compound & symmetry & functional & formation energy per atom [eV atom⁻¹] \\
\hline
Sc5O4 & P-3m1 & r2SCAN & -2.79 \\